Crystal, Functional, Remark, Result
dissociation of adsorbed CH3C(CH2)(O)C(CH)CH2 into adsorbed CH3C(CH)(O)C(CH)CH2 and H on Ru(10-11), harmonic transition-state theory on RPBE//rev-vdW-DF2, -, "log10 of the rate constant of the forward reaction in s⁻¹ at 200 °C 7.1; log10 of the rate constant of the forward reaction in s⁻¹ at 300 °C 8.2; log10 of the rate constant of the forward reaction in s⁻¹ at 400 °C 8.9; log₁₀(k_−1/s⁻¹), reverse step, per site with θ = 1 for each reacting adsorbate, T = 300 °C 8.2"
Ir(CH2CHCH2)(CH2CCH2)* → Ir(CH2CHCH2)* + CH2CCH2* on Ir(111), harmonic transition-state theory on RPBE//rev-vdW-DF2, -, "log10 of the rate constant of the forward reaction in s⁻¹ at 200 °C 11.3; log10 of the rate constant of the forward reaction in s⁻¹ at 300 °C 11.7; log10 of the rate constant of the forward reaction in s⁻¹ at 400 °C 12.0; log₁₀(k_−1/s⁻¹), reverse step, per site with θ = 1 for each reacting adsorbate, T = 300 °C 9.2"
the reaction BH2Cl* → BH2* + Cl* on Rh(211), harmonic transition-state theory on optB88-vdW//rev-vdW-DF2, the same calculation in rev-vdW-DF2 missed its lab check on barriers, "log10 of the rate constant of the forward reaction in s⁻¹ at 200 °C 10.6; log10 of the rate constant of the forward reaction in s⁻¹ at 300 °C 11.0; log10 of the rate constant of the forward reaction in s⁻¹ at 400 °C 11.3; log₁₀(k_−1/s⁻¹), reverse step, per site with θ = 1 for each reacting adsorbate, T = 300 °C 4.0; log₁₀ of the surface reaction probability per collision from the gas phase at 300 °C 0.0"
dissociation of adsorbed CH2CCH into adsorbed CH2CC and H on Mo(111), harmonic transition-state theory on r²SCAN+rVV10//rev-vdW-DF2, the same calculation in rev-vdW-DF2 missed its lab check on barriers, "log10 of the rate constant of the forward reaction in s⁻¹ at 200 °C 8.6; log10 of the rate constant of the forward reaction in s⁻¹ at 300 °C 9.4; log10 of the rate constant of the forward reaction in s⁻¹ at 400 °C 10.1; log₁₀(k_−1/s⁻¹), reverse step, per site with θ = 1 for each reacting adsorbate, T = 300 °C 4.8"